DFT results

an O vacancy near the interface of Hf0.5Zr0.5O2/SiO2 on Si(001), 2.1 Å into the amorphous SiO2 from interface 2, the first interface of SiO2 with Hf0.5Zr0.5O2, at a site bonded to 2 Si / HISS (remark: one site in one model; includes a wider rearrangement of the stack; the same calculation in HSE06 missed its lab check) / (+2/0) charge transition level above the Si VBM: 0.08 eV
Zn/Al(110) (single adatom) / transition-state theory on PBEsol with r2SCAN+rVV10's prefactor (remark: the same calculation in r2SCAN+rVV10 missed its lab check on barriers) / site-to-site jump frequency per path along the second-easiest direction at 25 °C: 1.5 s⁻¹ / site-to-site jump frequency per path along the second-easiest direction at 100 °C: 460 s⁻¹ / site-to-site jump frequency per path along the second-easiest direction at 250 °C: 310000 s⁻¹ / site-to-site jump frequency per path along the second-easiest direction at 400 °C: 1.2e+07 s⁻¹
NbP in I4$_1$md, free-standing (100) slab, 0.67 nm thick,, 4 atomic planes, ordered array of 2.6 F adatoms per nm² on the upper surface / DFT (r2SCAN) (remark: this method missed its lab check on elements' work functions) / work function Φ averaged over both faces: 4.68 eV
GaAs (F-43m) with Pb on 3.12% of the Ga sites (6.9×10²⁰ cm⁻³), periodic array of neutral dopants, at the undoped r2SCAN lattice, no spin-orbit coupling / LAK on r2SCAN geometries (remark: not checked against measurements; its carriers are neither clearly free nor bound) / magnetic moment per impurity atom: 0.93 μB / on-site magnetic moment of lead: 0.13 μB / magnetic moment on the neighbours of Pb: 0.38 μB
(101)-oriented alpha-cristobalite SiO$_2$ with 4.9 Q3 Si-OH surface sites per nm², band of the bend of OH bonded to Si (the 2nd highest in wavenumber of 4 such; one mode per cell) at the reacting site after the step O-Ru(C5H5)* + HCOOH → O-Ru(O2CH)* + CpH (earlier: RuCp2 binds at O-H and loses Cp as CpH), A$_{cell}$ = 1.6 nm² / DFT (PBEsol) (remark: not checked against measurements; the product may have lower forms) / surface-normal component of the infrared intensity per cell: 28 km/mol
Ru(10-10) with 1.1 F/nm² on the terrace, etch step *RuF3 + *F → RuF4(g) (the Ru is an adatom, and takes F from the terrace), A = 0.92 nm² per surface cell / transition-state theory on r2SCAN+rVV10 (remark: not checked against measurements; a higher saddle may lie on the way; r2SCAN+rVV10's magnetism here may be an artefact; the initial surface has a lower form; the products lie above the transition state) / log10(k/s⁻¹) for barrier crossing at 25 °C: 11.1 / log10(k/s⁻¹) for barrier crossing at 250 °C: 11.8 / log10(k/s⁻¹) for barrier crossing at 600 °C: 12.2
diamond(110):H, reaction NH2(g) + H* → NH3(g) (abstraction by a radical) at a surface C atom, lateral cell area of 1.07 nm² / transition-state theory on rev-vdW-DF2//r2SCAN+rVV10 (remark: r2SCAN+rVV10 missed its lab check on barriers) / log10 of the reaction rate per free site in s⁻¹ from the gas at 1 Torr and 700 °C: 4.8 / log10 of the reaction rate per free site in s⁻¹ from the gas at 1 Torr and 900 °C: 4.7 / log10 of the reaction rate per free site in s⁻¹ from the gas at 1 Torr and 1100 °C: 4.7
Ti-site Re in amorphous Ti$_{38}$B$_{25}$N$_{37}$, site-averaged / RPBE on r2SCAN geometries (remark: not checked against measurements; a learned potential made the glass; sites were chosen for an easy hop of the host's atom) / attractive interaction energy with a neighbouring Ti vacancy (negative if repulsive): -0.13 eV
otherwise hydrogen-terminated Si(110) surface, band of the Ge-Si stretch of SiH2 bonded to Cl and Ge (one mode per cell) at the reacting site after the step SiH2Cl2(g) → SiH2Cl* + Cl* (at two bonded surface atoms (bare Si and bare Ge)), A$_{cell}$ = 1.3 nm² / r2SCAN+rVV10 (remark: the product may have lower forms; less sure, as it couples to atoms that were held) / harm. freq.: 328 1/cm / harmonic frequency with H replaced by D: 316 1/cm
reaction SiH3N(CH3)2* → N(CH3)2* + SiH3* on Si-terminated C54-TiSi2(111) precovered with 3.9 (Cp) per nm², lateral cell area: 1.82 nm² / harmonic transition-state theory on RPBE//rev-vdW-DF2 (remark: the layer has a lower arrangement that the search missed; the surface itself rearranges; the layer rearranges into a higher form than its reference, and a lower one may exist; getting through the layer probably has a higher barrier; may be too fast, as any rise to the separated fragments isn't counted) / log10 of the reactive uptake coefficient at 300 °C, excluding site blocking by the layer: -25.2
(10-10)-oriented AlN surface, otherwise free of adsorbates, reaction In(CH3)2* + H* → InCH3* + CH4(g) (elimination from an adsorbed fragment; the group's CH3 leaves with the other site's H) at two bonded surface atoms (Al-H and N-In(CH3)2), lateral cell size 1.23 nm² / r2SCAN+rVV10 (remark: not checked against measurements; a higher saddle may lie on the way; the forward barrier counts from a state in which a bond has already changed; the saddle covers only a later part of the step; the surface rearranged as it relaxed) / energy barrier from the path's initial state: 1.40 eV
non-crystalline In$_2$O$_3$, In atom (bonded to 6 O at 2.11 to 2.32 Å), quenched structure 7, no defects / DFT (r2SCAN) (remark: such values missed their lab check, which had only other elements; a learned potential made the glass; the sign means little, as η is near 1) / indium-115 quadrupolar coupling C_Q: -195 MHz / quadrupolar asymmetry parameter η$_Q$: 0.96
atomic phosphorus adsorbed on Al-terminated NiAl(100) / rev-vdW-DF2 / minimum adsorbate–surface P–Al distance: 2.48 Å
Ge, (Si$_{\mathrm{Ge}}$ + Va$_{\mathrm{Ge}}$) complex, spin magnetic moments of 1 and 2 μB in charge states -1 and -2, respectively / hybrid DFT (HSE06) (remark: the spin is unsure; the pair isn't bound at some charges; the carrier changes its orbital on the way; such barriers missed their lab check, and real ones can be far lower) / ΔE$_b$ for electron capture, q = -1 (classical, from potential energy curves along the configuration coordinate): 0.20 eV
gaseous ScPhCl2, name: dichloro(phenyl)scandium / PBE0-D3(BJ)//ωB97X-D3(BJ) (remark: not checked against measurements; an electronic state is unsure) / vertical IE: 9.42 eV
uncovered (110) face of tungsten, O atom (bonded to C, and to W of the surface) of intact adsorbed W(CO)6, coverage 0.88 × 10¹⁴ cm⁻² / r2SCAN ΔSCF on r2SCAN+rVV10 geometries (remark: its lab check passed, but had no case like this; partly dissociated, with a bond stretched by over 18%; at best metastable, as a reacted form is lower) / binding energy of the O 1s photoemission line (zero at the Fermi level, calibrated using one measured line): 531.02 eV
Pd migration in bulk Ir / RPBE (remark: the same calculation in r2SCAN missed its lab check) / vacancy-mediated migration barrier of substitutional Pd on Ir sites, as an Pd–vacancy pair: 2.44 eV
beta-Si3N4 in P63/m, O on N's site next to interstitial O, on the N site with 3 Si neighbours at a mean 1.74 Å, net spin 1 μB at charge -2 and 0 μB at charge -3 / HISS (remark: one charge is never the lowest (negative U); one vibration describes it poorly; such barriers missed their lab check, and real ones can be far lower) / ΔE$_b$ for electron capture, q = -2 (classical, from potential energy curves along the configuration coordinate): 0.31 eV / Marcus electron-capture barrier, q = -2: 0.05 eV / Marcus barrier for hole capture in charge state -3: 1.32 eV
quartz-type GeO$_2$, (Al$_{\mathrm{Ge}}$ + P$_{\mathrm{Ge}}$) complex, charge +1, spin 1/2, about C1 symmetry, nucleus: Al with 4 O at 1.69 to 1.85 Å, part of the defect, 1.85 Å from the atom with the most spin / PBEsol on HSE06 geometries (remark: HSE06, which gave the structure, may spread the hole too far; the isotropic part lacks core polarization) / a$_{iso}$(²⁷Al): -25.4 MHz / axial part b of the aluminum-27 hyperfine interaction (A∥ = A$_{iso}$ + 2b): 0.37 MHz
HfZrO$_4$ in Pc, S$_{\mathrm{O}}$ center, polar orthorhombic phase, Hf and Zr in alternate (001) planes, charge -1, spin 1/2, on the O site with 1 Hf and 2 Zr at a mean 2.11 Å, about C1 symmetry, nucleus: Hf with 7 O at 2.06 to 2.24 Å, 3.29 Å from the atom with the most spin / r2SCAN on HSE06 geometries / spin-up minus spin-down electron count in the atom's Voronoi cell: 0.026 electrons
extra O atom at an interstitial site near the amorphous HfO$_2$/amorphous In$_2$O$_3$ interface, d = 2.9 Å into a-In$_2$O$_3$ (interface 2), coordination 1 Hf + 2 In for charge +1 and 4 In for charge -2 / hybrid DFT (HSE06) (remark: one site in one model) / spin-only total magnetic moment of the supercell, charge state -2: 0.00 μB / shortest bond distance from the O atom, to a neighbouring In, charge state -2: 2.022 Å / IAO partial charge on O (charge state -2): -0.81 e
CH3OH adsorbed on Mo(110) precovered with 1.1 PhMe per nm², lateral cell area: 1.75 nm² / optB88-vdW//rev-vdW-DF2 (remark: the same calculation in rev-vdW-DF2 missed its lab check on clean surfaces; the clean surface's cell may differ in width) / E$_{ads}$ − E$_{ads}$(clean surface), positive if weaker: 0.08 eV
a-GaZnO (Ga:Zn = 5:1), Ga atom (bonded to 6 O; 3.94 Å from the defect) at interstitial H (charge -1; as a hydroxyl; nearest metals Zn at 2.2 Å, Ga at 2.6 Å, Ga at 2.7 Å, Ga at 2.8 Å and Ga at 2.9 Å) / DFT (r2SCAN) (remark: not checked against measurements; a learned potential made the glass; metals trap two of the electrons; includes a lasting rearrangement of the glass; without the cell's charged background, about 0.2 eV higher per unit of positive charge; with the core hole its sign may differ) / initial-state chemical shift of the Ga 1s binding energy from its mean in the defect-free film: -0.65 eV / initial-state contribution to the Ga 1s binding energy shift, referenced to the same atom with no defect present: -0.34 eV
Cu in Fm-3m, Mn-O pair (Mn on Cu's site and interstitial O), 108-site supercell, 3.05 Å apart, sharing 3 host neighbours, O beside 6 Cu / DFT (r2SCAN) / Mn site moment, m(Mn): 3.98 μB / O site moment, m(O): 0.02 μB